amorphous gallium-zinc oxide (5:1 Ga:Zn), O atom (bonded to 2 Ga and 1 Zn at 1.88 to 2.02 Å), quenched structure 3, no defects by LAK on r2SCAN geometries (remark: such values missed their lab check; a learned potential made the glass) => ¹⁷O quadrupole coupling constant (C_Q) 5.72 MHz